DFT results

With the study of doping limits (r2SCAN, against HSE06's band edges), we obtain for Cu2MgAl3PS5 in #115 a CBM energy minus n-type Fermi-level pinning energy of 1.21 eV, a p-type doping limit above the VBM of 0.99 eV and a lower of the n-type and p-type doping limits of 0.99 eV.
Calculations on Ga6Te5Se in P-62m with r2SCAN+rVV10 yield a density ρ of 5.36 g/cc, an energy relative to competing phases of 10 meV/atom and a cohesive energy of 3.23 eV/atom.
Calculations on Ta2Si3N6 in #166 with HSE06 hybrid DFT yield a theoretical bandgap energy of 1.84 eV.
With r2SCAN meta-GGA, we obtain for Nb5Pd4Au6 (001) in #86 a work function Φ of 5.04 eV.
With r2SCAN meta-GGA, we obtain for Ti10Mo6N15 in Im-3m a bulk modulus K of 318 GPa.
Calculations on CsRuIr2As3 in #11 with r2SCAN meta-GGA yield a heat of formation of -0.30 eV/atom.
With r2SCAN+U, we obtain for the neutral As vacancy in Sr(VO)2(AsO4)2 in #19 a change in net magnetic moment per vacancy of 5 Bohr magnetons.
With HSE06, as a correction to r2SCAN+rVV10, we obtain for carbon monofluoride (0001) in #186 an IP (HSE06) of 8.82 eV and a hybrid-functional (HSE06) electron affinity at the most stable facet of 4.14 eV.
Calculations on RbPrSe4 in #125 with HSE06 hybrid DFT (remark: 4f levels left out) yield a theoretical bandgap energy of 1.36 eV.
With r2SCAN+rVV10, we obtain for ZnIn2As2Te in #156 a shear modulus of elasticity of 27 GPa and a Young's modulus of elasticity of 69 GPa.
With an optimally tuned hybrid with spin-orbit coupling, we obtain for TlIn5GaO9F3 in P1 a theoretical bandgap energy of 2.93 eV.
With HSE06 hybrid DFT, we obtain for Mg3Nb6O11 in #164 a theoretical smallest direct gap of 1.69 eV and a theoretical E_g (with SOC) of 1.20 eV.